Simulation summary

Calculations on C interstitial at the asymmetric Σ75 (3 $\bar{4}$ 0)/(2 $\bar{1}$1 10) grain boundary in fcc Rh (misorientation 52.2°) (site no. 100 of 141 in order of increasing energy from a machine-learning potential, 0.92 solutes per nm²) with RPBE (remark: not checked against measurements; it moved off that site as it relaxed) yield an energy change on moving the solute from its most stable site in bulk Rh to this site (negative if bound) of -0.38 eV.